Simulation summary

crystal  symmetry  system  theory  remark  result
SrRhCl6  R-3m  -  SevenNet-0 (machine-learned potential)  -  formation energy from the elements -1.31 eV per atom
MgAl2SnO6  P-3m1  -  DFT-LDA  doubtful: the gap is so narrow that the bands may be crossed or inverted  calculated direct gap Eg,dir 0.052 eV
AgBr3  R-3m  -  LAK  -  volume 32.9 A^3/atom
monoclinic AgInSn  C2/m, #12  +2% [001] uniaxial strain, lateral dimensions fixed  HSE06 hybrid DFT  doubtful: it relaxed to a cell whose proportions differ from the given one's by over 8%  density of states N(E) averaged over approximately EF ± 0.2 eV 0.415 states/eV per atom; strain energy per atom 1.863 meV per atom; uniaxial stress σ (positive in tension) 1.037 GPa
trigonal In2Ga3Al3P8  P3m1, #156  -  PET-OMat-S (machine-learned potential)  -  formation energy from the elements -0.42 eV per atom
Cs2PbCl4  C2/m  -  DFT (PBEsol)  doubtful  electron effective mass m* 0.80 m_e
tetragonal MnCu4Hg5  P4/mmm, #123  -  DFT-LDA  -  density of states N(E) averaged over approximately EF ± 0.2 eV 0.398 states/eV per atom; largest single-site spin moment (m_max) 3.259 Bohr magnetons
cubic Cs2SnF6  Fm-3m, #225  -  G0W0+BSE  -  electron–hole binding energy of the lowest direct excitonic state 2.927 eV; optical gap (lowest bright exciton) 8.413 eV; n(589 nm) with excitonic effects 1.438
orthorhombic InYS2  Cmme, #67  -  DFT (PBEsol)  -  density of states N(E) averaged over approximately EF ± 0.2 eV 0.185 states/eV per atom
monoclinic Tl2Cu2ZrSe4  C2/m, #12  -  HSE06 hybrid DFT  -  volume 23.8 A^3/atom
hexagonal Hf4MgN2O  P-6m2, #187  -  SevenNet-0 (machine-learned potential)  -  formation energy from the elements -1.42 eV per atom
CSe2  Cmce  at 2 GPa  HSE06+D3  -  volume 25.6 A^3/atom